First-principles data

| crystal | space group | system | method | remark | result |
|---|---|---|---|---|---|
| tetragonal Mo₂B | I4/mcm, #140 | +1% uniaxial strain along [001] | LDA | - | density of states within about 0.2 eV of the Fermi level 0.711 states/eV per atom |
| Co3Ni2AgIn2 | R3m | on the lattice of Pd3Ni2AgIn2 | BEEF-vdW | - | density of states within about 0.2 eV of the Fermi level 1.440 states/eV per atom; spin polarisation near the Fermi level -70.98 %; largest spin moment on one atom 1.687 μB |
| Sc₄Pd₂AgIn | R3̄m, #166 | -0.5% biaxial strain in the (11-20) plane | r²SCAN | - | density of states within about 0.2 eV of the Fermi level 0.627 states/eV per atom; energy relative to the unstrained cell 0.499 meV/atom; mean in-plane stress, positive in tension -0.733 GPa |
| BaZrPI | R3m, #160 | - | MS0 | doubtful: the average over energy may be far from the value at the Fermi level itself, and can even change the other way | density of states within about 0.2 eV of the Fermi level 0.318 states/eV per atom |
| Zr3CuP | Cmcm | - | HSE06 | - | density of states within about 0.2 eV of the Fermi level 0.611 states/eV per atom |
| TiPt₂S₂Se₄ | P3m1, #156 | on the lattice of ZrPt2S2Se4 | LDA+SOC | - | density of states within about 0.2 eV of the Fermi level 0.352 states/eV per atom |
| ZrNiAs | Cmcm, #63 | +0.8% biaxial strain in the (001) plane | rev-vdW-DF2 | - | density of states within about 0.2 eV of the Fermi level 0.872 states/eV per atom; energy relative to the unstrained cell 1.198 meV/atom; mean in-plane stress, positive in tension 1.317 GPa |
| Ni4In5 | I4/mmm | - | mTASK | - | density of states within about 0.2 eV of the Fermi level 0.481 states/eV per atom |